bare Si(001) slab with the (2×1) reconstruction, band of the symmetric Si-Cl stretch of Cl bonded to Si (one mode per cell) at the reacting site after the step SiH2Cl2(g) → SiHCl2* + H* (at neighbouring atoms of two dimers in one row (bare Ge and bare Ge)), 2.4 nm² supercell; PBEsol (remark: not checked against measurements; the product may have lower forms; rough, from few k-points); infrared intensity (per cell, summed over both in-plane directions): 100 km/mol
low-cristobalite SiO₂(101) (single-silanol coverage: 4.9 nm⁻²), band of the bend of OH bonded to Si (mixed with the motion of the slab's own bonds; Si-O stretch of OH bonded to Si; the higher in wavenumber of 2 such; 3 modes per cell) at the reacting site before the step O-H* + HfBr4 → O-HfBr3* + HBr, 1.6 nm² supercell; rev-vdW-DF2 (remark: not checked against measurements); infrared intensity (per cell, field normal to the surface): 26 km/mol